Simulation summary

- bcc Mo(110) / 7 atomic planes of Ta-terminated WC-type TaN(0001) / bcc Mo(110) junction, stacking listed from the bottom, 15:14:15 coincidence supercell, up to 0.9% strain, close-packed rows aligned: r2SCAN + Landauer transport (remark: this method missed its lab check on sharp joins of pure metals; an idealized interface) resistance-area product 41.6 fΩ m², average electron reflection coefficient 98.0 %, area-normalised Landauer conductance, G/A 0.02353 ×10¹⁵ S/m²
- transition state of the gas-phase reaction MoOF4 + Si(NH2)4 → Mo(NHSi(NH2)3)(OH)F4, singlet path; second reactant: a molecular model of an amino group; surface modeled: silicon nitride: ωB97X-D3(BJ) (remark: another of the model's groups binds in the highest saddle, which may lie too low) imaginary frequency magnitude 1082 1/cm, additional inter-reactant Mo–N bond distance 2.25 Å, Mayer bond order for the additional inter-reactant Mo-N bond 0.63, net Hirshfeld charge on the first reactant moiety -0.26 e
- NiSi [Pnma], Al_Si–O_Ni pair with O off-center, MnP prototype, 96-site cell, pair distance d = 1.85 Å vs 2.31 Å between their ideal sites, no host neighbors in common, O 2-fold coordinated by Si: RPBE on rescaled r2SCAN geometries (remark: not checked against measurements; may include binding to the vacancy beside O) Eb (positive if bound) 0.600 eV
- low-density amorphous InGaZnO₄ (5.24 g/cm³), In atom (bonded to 6 O; 3.62 Å from the defect) at interstitial H (charge +1; as a hydroxyl; nearest metals Zn at 2.6 Å, Zn at 2.6 Å, In at 2.8 Å, In at 2.9 Å and Ga at 3.2 Å): r²SCAN (remark: not checked against measurements; a learned potential made the glass; without the cell's charged background, about 0.2 eV higher per unit of positive charge; with the core hole its sign may differ) initial-state In 1s binding energy relative to the average for indium in the defect-free film -0.70 eV, initial-state chemical shift of the In 1s XPS binding energy from the same atom's defect-free value -0.17 eV
- Mo(110), with half a layer of O in threefold hollows (2×1), surface Mo atom (bonded to O and 10 Mo, and to Cl of the adsorbate; 1.1 Å below the adsorbate-free surface's top heavy atom; one of 3 alike) beside the adsorbed product of the step HfCl4 → HfCl3* + Cl*, coverage 0.89 per nm²: r2SCAN+rVV10 (remark: the product may have lower forms) length of the Mo–O bond 2.06 Å, smallest bond length d(Mo–Mo) 2.61 Å, longest Mo–Mo bond length 3.23 Å, surface–adsorbate Mo–Cl bond length 2.62 Å
- bare ruthenium (0001) substrate, band of the rock of CH3 bonded to C (2 modes per cell) at the reacting site before the step Et* + H* → C2H6 (earlier: C2H6 dissociates at a bond to H), 1.0 nm² per periodic cell: r2SCAN+rVV10 portion of the band attributable to the stated motion 74 %
- adsorbate-free Ni(111) surface, ordered monolayer of the thiol C2H6S (R-SH → RS* + ½ H2, R = ethyl), coverage 3.85 molecules nm⁻², 1 per surface cell: optB88-vdW on rev-vdW-DF2 geometries (remark: not checked against measurements) average reaction energy per adsorbate (uncoated surface and gas as reference, negative = favourable) -1.73 eV
- AlN(0001), with NH2 on three in four of the top Al atoms and NH3 on the rest, surface N atom (bonded to 3 H and Al; accepting an H bond from N, donating an H bond to F, donating 2 H bonds to N; level with the adsorbate-free surface's top heavy atom) beside reacted HF (split into F (on Al) and H (on N)), coverage 1.00 per nm²: PBEsol ΔSCF on r2SCAN+rVV10 geometries (remark: its lab check passed, but had no case like this; the slab has an unscreened polarization field; the slab's own field lowers the top's lines by roughly 0.55 eV against the substrate's; other products may be lower) N 1s core-level binding energy (CLBE, from the surface's pre-adsorption vacuum level, aligned to one measured peak) 403.96 eV, N 1s core-level shift with respect to the substrate line 3.11 eV
- W on In's site with added H near the interface of amorphous Al2O3 on bixbyite In2O3(001), 3.7 Å into the bixbyite In2O3 from interface 1: HSE06 (remark: one site in one model; this method missed its lab check) A_iso(183W) of the atom with the highest spin population, q = +1 -177.1 MHz
- the (321) twin boundary in rutile SnO2: r²SCAN (remark: not checked against measurements) work of separation of the interface 2.11 J/m^2
- non-crystalline Al₂O₃ with 7.2 surface OH groups per square nanometer, reaction O-H* + Mo(PhEt)2 → O-Mo(PhEt)(PhEt·H)* (Mo(PhEt)2 = bis(ethylbenzene)molybdenum) at a full inhibitor layer of butylphosphonic acid (bound by BuPO3H2 + OH* → PC4H10O3* + H2O; 5.4 per nm²), in-plane cell area 1.11 nm²: r2SCAN+rVV10 (remark: not checked against measurements; a surface atom is drawn up, over an unknown barrier; from a constrained structure, not a true saddle; one patch of a glass that a learned potential made; the reference layer relaxed to a lower form; the slab has a lower form) saddle-point energy relative to the isolated reactants 15.37 eV, change in transition-state energy on inhibition, inhibited minus uninhibited, most favourable site on each surface 15.10 eV
- free-standing (100) slab of tetragonal (P42/nmc) HfO₂ with 8 cation layers, indexed in a 3.6 × 3.6 × 5.2 Å basis, double-sided NH₃ adsorption, 3 per side per 37 Å² cell: one-shot HSE06 on r2SCAN+rVV10 orbitals and geometries (remark: not checked against measurements; some molecules are loosely bound and turn easily; sensitive to the arrangement of H; the k-mesh can miss a band edge) electron affinity from the bulk band edge for the surface with the higher vacuum level -0.17 eV, bulk-referenced electron affinity (lower-vacuum-level side) -0.23 eV
- isolated neutral Fe–Tc atom pair, lowest-energy electronic solution found, head-on encounter, energy as ECM: scalar-relativistic MP2 (remark: not checked against measurements; far from CCSD(T), as second order isn't enough) distance of closest approach at 3 eV 1.374 Å, distance of closest approach at 10 eV 1.308 Å, distance of closest approach at 30 eV 1.187 Å
- B(OH)₂-OSi(OH)₃ + F⁻ reaction in water (B-O cleavage, borosilicate glass cluster model), associative attack at 1 molar etchant, with 3 more water molecules included explicitly: PBE0-D3(BJ)/SMD//B3LYP-D4 (remark: this method missed its lab check; the change with temperature is unreliable) log10 of the reaction rate per bond in 1/s from the Eyring equation at 80 °C with 1 M etchant 1.5
- amorphous Si₃N₄ with 4.3×10¹⁴ cm⁻² NH₂ and 4.3×10¹⁴ cm⁻² NH, reaction [C2H3O2]* + Mo(CO)6 → [C2H3O2]Mo(CO)5* + CO at a full inhibitor layer of acetic acid (bound by AcOH + NH2* → C2H3O2* + NH3; 4.3 per nm²), in-plane cell area 1.16 nm², pressure of the gas 10 Pa: transition-state theory on optB88-vdW//r2SCAN+rVV10 (remark: not checked against measurements; its edge-sharing tetrahedra may be unusually reactive; one patch of a glass that a learned potential made; the slab has a lower form; with estimated vibrations) Arrhenius parameter Ea for the rate constant from the adsorbed state at 250 °C 1.30 eV, lg(k/s⁻¹) for the reaction starting from the adsorbed state, 250 °C -0.4, log10 of the reverse rate constant in s⁻¹ at 250 °C 9.4, log10 of the reaction probability at 250 °C -10.5
- second saddle point on the path by which water cleaves the Si–O bond of the SiO₂ model compound Si(OH)₃-OSi(OH)₃ in aqueous solution, 4 further explicit waters, in pure water, associative path; at this point: Si-O breaks and H transfer: ωB97M-V/SMD//B3LYP-D4 Si(central)–O(leaving) Wiberg index 0.37, IAO partial charge of the central Si 1.88 e, intrinsic atomic orbital (IAO) charge of the departing oxygen -0.92 e
- amorphous Al₂O₃ film on amorphous SiO₂, O atom (bonded to 1 Si at 1.64 Å and 1 Al at 1.68 Å with an angle of 129°; 3.5 Å from the defect's centre; 0.7 Å into the amorphous SiO2 from the interface) at interstitial H (charge +1; 1.5 Å into the amorphous SiO2 from the interface) in a stack: PBEsol ΔSCF on HSE06 geometries (remark: atoms' shifts narrowly missed their lab check; one small model of the interface; includes a wider rearrangement of the stack; not converged with the cell's size) O 1s BE shift vs. the same atom without the defect 0.06 eV, O 1s core-level shift in the initial-state approximation, with respect to the same atom in the absence of the defect 0.09 eV
- amorphous indium gallium oxide with an atomic In:Ga ratio of 1:5, Ga atom (bonded to 4 O; 3.86 Å from the defect) at an O vacancy (charge 0; the missing O was bonded to 3 Ga; nearest metals Ga at 1.5 Å, Ga at 1.6 Å, Ga at 2.2 Å, Ga at 3.5 Å and Ga at 3.9 Å): r²SCAN (remark: not checked against measurements; a learned potential made the glass; with the core hole its sign may differ) initial-state Ga 1s binding energy relative to the average for gallium in the defect-free film 0.56 eV, initial-state chemical shift of the Ga 1s XPS binding energy from the same atom's defect-free value 0.14 eV
- gaseous SnMe2(tBu)⁺, singlet, cation of: (tert-butyl)dimethyltin: ωB97X-D3(BJ) E_ZPE 5.270 eV
- aqueous cleavage of the P-O bond of [PH(O)(OH)-OPH(O)2]⁻ by water, direct pathway with no adduct intermediate, in pure water, 3 extra water molecules treated explicitly: PBE0-D3(BJ)/SMD//B3LYP-D4 (remark: this method missed its lab check) free energy of the pre-reaction complex with respect to the isolated reactants at 25 °C -14.2 kJ/mol, Gibbs energy of the transition state relative to the separated reactants (P-O forms, P-O breaks and H transfer, 25 °C) 88.2 kJ/mol, G(product complex) − G(separated reactants) at 25 °C -40.0 kJ/mol
- C [Fd-3m], Ni on a lattice site, net spin moment: 0 μB for charge +2, 1 μB for charge +1: HSE06 (remark: such values missed their lab check) ΔE_rel at q = +2, initial geometry q = +1 0.25 eV, Huang–Rhys S of the final charge state +2 after a vertical transition at the geometry of charge state +1 5.6, ħΩ (charge +2, +2/+1 configuration coordinate) 44 meV, ΔE_rel at q = +1, initial geometry q = +2 0.24 eV, Huang–Rhys S of the final charge state +1 after a vertical transition at the geometry of charge state +2 5.4, ħΩ (charge +1, +2/+1 configuration coordinate) 44 meV
- third transition state in the aqueous cleavage of the Si-Si bond of SiH2(SiH3)-SiH3 (a cluster model of silicon) by HO2⁻ (keeping its O-O bond), 3 further explicit waters, etchant at 1 mol/L, associative path; at this point: H transfer: B3LYP-D4/C-PCM Si–Si distance to the leaving group 4.480 Å, imaginary frequency magnitude 616 1/cm
- P-doped amorphous SiO2 (PSG) with eight Si atoms for every P atom (simulation cell Si₃₂P₄O₇₄), one HF molecule, at the minimum-energy site of one simulation cell, centre 2.35 Å from the closest atom of the guest-free glass, closest contact H···O = 1.47 Å: PBE0-D3(BJ) on r2SCAN+rVV10 geometries (remark: not checked against measurements; the glass is a bond-switching model) incorporation energy E_inc (free-gas reference, negative means bound) -0.68 eV
- WCl₅ on unpassivated, bare Cu(111), adsorbed without dissociation, 1.14/nm²: rev-vdW-DF2 (remark: the same calculation in r2SCAN+rVV10 missed its lab check) Ead (negative values indicate attraction to the surface) -2.02 eV
- wurtzite GaN with Sc on 8.33% of the cation sites, (0001) film at +3% biaxial strain, one quasi-random Ga44Sc4N48 cell, single domain: PBEsol (remark: not checked against measurements) stiffness coefficient C11 276 GPa, stiffness coefficient C12 92 GPa, stiffness coefficient C13 90 GPa, stiffness coefficient C33 277 GPa, stiffness coefficient C44 91 GPa
- non-crystalline Ta₂O₅ with 4.7 surface OH groups per square nanometer, reaction [C4H9S]* + HfCl4 → Cl* + [C4H9S]HfCl3 at a full inhibitor layer of butanethiol (bound by BuSH + OH* → C4H9S* + H2O; 3.1 per nm²), in-plane cell area 1.27 nm²: ωB97M-V//r2SCAN+rVV10 (remark: not checked against measurements; a lower path may exist; from a constrained structure, not a true saddle; one patch of a glass that a learned potential made; the products lie above the transition state; the slab has a lower form; the top may be a constrained point on the way into the layer) saddle-point energy relative to the isolated reactants -0.44 eV
- Si-doped polar orthorhombic ZrO₂ (Pca2₁) with Si on 6.25% of cation sites, ε = +1% (biaxial), (111) film, Zr₃₀Si₂O₆₄ SQS supercell, uniform P reversal along the tetragonal-mediated path: r2SCAN+rVV10 (remark: the polar phase is strongly distorted) volume per cation site at the transition state 33.72 Å³, calculated Eg (at the transition state) 4.47 eV
- hydrogenated amorphous silicon carbonitride (SiCN:H) with 39% H (modelled as Si36N22C28H54), one H2O molecule, at one cell's bottleneck, in a ring of 13 Si, 10 C and 3 N atoms, centred 1.92 Å from the nearest atom of the undisturbed glass, closest contact H to H 1.95 Å, at the transition state: r2SCAN+rVV10 (remark: the glass is a bond-switching model; for the intact gas, which may also react with the glass) maximum guest harmonic frequency in the frozen-host approximation 3860 1/cm, 2nd highest harmonic normal-mode frequency of the gas species with the glass network fixed 3770 1/cm, 3rd highest harmonic vibrational wavenumber of the guest in the rigid glass 1600 1/cm, 4th highest harmonic frequency from the guest-only partial Hessian 310 1/cm, 5th highest harmonic frequency from the guest-only partial Hessian 300 1/cm, 6th highest harmonic frequency from the guest-only partial Hessian 240 1/cm
- fragmentation of an isolated C₂H₃ molecule into CH₂⁻ and CH upon electron attachment, parent molecule: vinyl radical: ωB97M-V//ωB97X-D3(BJ) (remark: not checked against measurements) thermochemical onset at 0 K 6.40 eV
- W on S's site in free-standing monolayer WSSe (Janus 2H): r2SCAN+rVV10 (remark: not checked against measurements) neutral defect formation energy referenced to bcc W and α-S 7.01 eV
- CH₃NH* → CH₃* + NH* on Al-terminated RuAl(100): harmonic transition-state theory on RPBE//rev-vdW-DF2 200 °C forward rate constant, log10(k/s⁻¹) -9.4, 300 °C forward rate constant, log10(k/s⁻¹) -5.2, 400 °C forward rate constant, log10(k/s⁻¹) -2.3, log10 of the site-normalized backward rate constant in s⁻¹ at unit coverages, 300 °C -6.8
- Rh [Fm-3m], randomly distributed H interstitials, N_defects/N_sites = 12.0/100, static ions, directional average: LDA + Kubo-Greenwood on PBEsol geometries (remark: not checked against measurements; the extrapolation to zero broadening is over 20% unsure) residual resistivity ρ0 2.2 uOhm cm, concentration-normalised residual resistivity of the defects 0.18 μΩ cm per % of sites